Formula & Symmetry & System & Theory & Remark & Magnetization M [μB per atom] & experiment \\
\hline
Ag3RhCu6 & Pm & - & PBEsol & - & 0.02 & - \\
FeAgO4 & I-4 & - & PBEsol & - & 0.17 & - \\
FeAl & Pm-3m & - & r2SCAN+SOC & - & 0.40 & - \\
TiRhNiCu & Pmmm & on the lattice of HfRhNiCu & r²SCAN & - & 0.00 & - \\
Li3CeBi2 & P-3m1 & +1.5% biaxial strain in the (10-10) plane, other dimensions held & r²SCAN & - & 0.17 & - \\
Rh2Cu3 & I4/mmm & - & TASK & doubtful & 0.33 & - \\
Co2Si & Fm-3m & - & OFR2 & - & 0.12 & - \\
Mn3Ga2Al & Cmmm & +3% shear strain between [010] and [001] & r2SCAN+rVV10 & - & 1.38 & - \\
Sb2CrO2S3 & I4/mmm & - & HISS & - & 0.27 & - \\
CoNi2Cu & P4/mmm & - & HSE06 & - & 0.85 & - \\
MnMo4 & R-3m & - & PBEsol+SOC & not the ground state & 0.45 & - \\
Co2FeAl & Fm-3m & -3.6% uniaxial strain along [001], other dimensions held & MVS & - & 1.32 & unstrained Co2FeAl (Heusler, Fm-3m): saturation moment per atom 1.3 μB (polycrystal, 4.2 K, SQUID magnetometry) \\
RuAg & P3m1 & - & LDA & - & 0.00 & - \\
NdInOSe2 & P4/nmm & at 1.5 GPa & PBEsol+SOC & - & 0.57 & - \\
Pr2CuNi3B4 & C222 & - & HISS & - & 0.60 & - \\
Cs3CuF6 & P-1 & at 6 GPa & HSE06 & - & 0.20 & - \\